DFT results

compound & space group & case & method & remark & result \\
\hline
gas-phase reaction ZrCl3(OSiH3) → ZrCl2(OSiH3) + Cl & - & - & a collision-limit estimate on ωB97M-V//PBE0-D3(BJ) & not checked against measurements & upper limit of log10 k∞ (k∞ in s⁻¹) at 200 °C -35.8; upper limit of log10 k∞ (k∞ in s⁻¹) at 300 °C -26.5; upper limit of log10 k∞ (k∞ in s⁻¹) at 400 °C -20.0 \\
amorphous oxide of Ga and Zn in the atomic ratio 1:5 & - & Zn atom (with a share of the trapped electrons; neighbours O at 2.02, 2.03 and 2.11 Å; nearest metal Zn at 2.51 Å; 1.54 Å from the defect) at an O vacancy (charge 0; the missing O was bonded to 1 Ga and 3 Zn; nearest metals Zn at 1.5 Å, Zn at 1.6 Å, Zn at 1.6 Å, Ga at 2.6 Å and Zn at 3.2 Å) & r2SCAN meta-GGA & a learned potential made the glass & increase in s-electron count within the atomic sphere relative to the same atom without the defect 0.06 \\
Ir(111) with no preadsorbed species & - & band of the symmetric C-H stretch of CH3 bonded to Si (2 modes per cell) at the reacting site after the step SiMe3* → SiMe2* + Me* (earlier: SiMe3(NMe2) dissociates at its bond to NMe2), slab model with a cell area of 1.0 nm² & rev-vdW-DF2 & not checked against measurements; the product may have lower forms & infrared intensity per cell for polarization perpendicular to the surface 3.3 km/mol \\
anatase TiO2 & I41/amd & F on O's site next to Y on Ti's site, charge +1, spin 1/2, about C2v symmetry, nucleus: Y with 5 O at 2.14 to 2.33 Å and 1 F at 2.22 Å, part of the defect, 2.33 Å from the atom with the most spin & r²SCAN on HSE06 geometries & a lower, rearranged state exists; the isotropic part lacks core polarization & ⁸⁹Y isotropic hyperfine coupling constant 5.30 MHz; A$_{dip}$(⁸⁹Y) (A∥ = A$_{iso}$ + 2A_dip) -0.45 MHz \\
HfZrO4 & Pc & C on O's site, on the O site with 2 Hf + 2 Zr neighbours at a mean 2.19 Å, net spin 1 μB at charge +5 and 0 μB at charge +4 & r2SCAN meta-GGA & it has rearranged away from the named sites; one charge is never the lowest (negative U); an unsure charge correction; a lower structure may be missing; such barriers missed their lab check, and real ones can be far lower & classical barrier to electron trapping by the defect in charge state +5, from configuration-coordinate curves 0.95 eV; Marcus activation energy for electron capture by the defect in charge state +5 0.68 eV \\
4H-SiC & - & Na$_{C}$ defect, 4H, Na on the C(h) site, off-center (interstitial–vacancy-like), q = +2, 1 unpaired electron, no free-carrier scattering, direction-averaged & PBEsol (partly with r²SCAN force constants) + T-matrix and Boltzmann transport & the same calculation in r2SCAN missed its lab check on dopants that give free carriers; the defect's scattering is probably a little low; leaves out scattering by the defect's spin or reorientation; may not be converged in the phonon mesh; from a small supercell, whose images affect the defect strongly; rough, as a distortion around the defect is nearly unstable; sensitive to a small gap between the defect's levels & concentration of defects at which the phonon thermal conductivity at 300 K falls by 10% 2e+18 per cm³; concentration of defects at which the phonon thermal conductivity at 300 K falls by 50% 3.2e+19 per cm³ \\
rock-salt MgO & - & nearest-neighbor V$_{O}$–Ti$_{Mg}$ pair, charge +1, spin 1/2, about C2v symmetry, nucleus: O with 6 Mg at 2.07 to 2.11 Å, 4.67 Å from the atom with the most spin, mean of 2 alike & PBEsol on HSE06 geometries & - & Fermi contact hyperfine coupling a$_{iso}$ of ¹⁷O 2.35 MHz; axial component of the ¹⁷O hyperfine tensor, (A∥ − A$_{iso}$)/2 0.17 MHz; oxygen-17 quadrupole coupling constant (QCC) -0.28 MHz; Voronoi atomic spin population ρ -0.002 electrons \\
amorphous In-Ga-Zn oxide (In:Ga:Zn = 3:1:1) & - & O atom (bonded to 4 In; 3.30 Å from the defect) at an O vacancy holding one H (charge -1; as H on metal; the missing O was bonded to 2 In and 1 Ga; nearest metals In at 2.0 Å, Ga at 2.2 Å, In at 2.3 Å, In at 3.4 Å and Ga at 3.6 Å) & LAK on r²SCAN geometries & such values missed their lab check; a learned potential made the glass; metals trap two of the electrons, and in HSE06 such forms are almost never as stable as charge +1 & ¹⁷O quadrupole coupling constant (C_Q) -2.02 MHz \\
Si & #227 & substitutional Be on the Si site at the 90° Shockley partial dislocation, Burgers vector 1/6⟨112⟩, line along ⟨110⟩, glide plane (111), core structure: glide set, with the single-period reconstruction, one defect per 15.4 Å of line & r2SCAN meta-GGA & - & Be nearest-neighbour distance at the dislocation core (q = 0) 2.18 Å; Löwdin Q(Be), core site, charge state 0 1.32 e; separation between the most favourable binding site and the centre of the dislocation core in charge state 0 1.6 Å; percentage excess in Voronoi volume, in the pristine core, at its preferred site in charge state 0 -1.2 % \\
adsorbed 6-atom Mn cluster on hydroxylated monoclinic-phase HfO$_2$($\bar{1}$11) carrying 2.3 terminal and 2.3 bridging OH per nm² & - & - & r²SCAN+rVV10 & this method missed its lab check; reactions weren't searched for, so a lower one may exist & relative energy of the surface-bond-cleaving geometry versus the lowest-lying intact geometry -0.85 eV \\
amorphous 4:2:3 indium-gallium-zinc oxide & - & In atom (with a share of the trapped electrons; neighbours O at 2.21, 2.25, 2.25 and 2.35 Å; nearest metal In at 2.86 Å; 1.75 Å from the defect) at an O vacancy (charge 0; the missing O was bonded to 2 In and 1 Zn; nearest metals In at 1.8 Å, Zn at 2.0 Å, In at 2.1 Å, In at 3.5 Å and Ga at 3.5 Å) & r2SCAN meta-GGA & not checked against measurements; a learned potential made the glass; with the core hole its sign may differ & initial-state In 1s binding energy relative to the average for indium in the defect-free film 0.59 eV; In 1s BE shift (initial state only, same atom, defective minus pristine) 0.30 eV \\
hydrogen interstitial near the heterointerface of an amorphous Al$_2$O$_3$ film on amorphous Si$_3$N$_4$ & - & site in a-Si$_3$N$_4$ at 3.8 Å from interface no. 2, bound to 1 N in the +1 state and to 1 Si in the -1 state, Fermi energy at the a-Si$_3$N$_4$ valence band edge, vs. H$_2$ molecules & HSE06 hybrid DFT & one site in one model; not checked against measurements & E$_f$ (q = +1) -2.11 eV \\